According to r2SCAN, the (1-10) surface of Zn15PbGe16As8P24 (space group P1) (remark: may be polar) has a surface energy of 0.76 J m⁻². At the r2SCAN level, the Ir3ZrMg2 (100) surface (space group Cmmm) shows a surface energy of 2.09 J m⁻².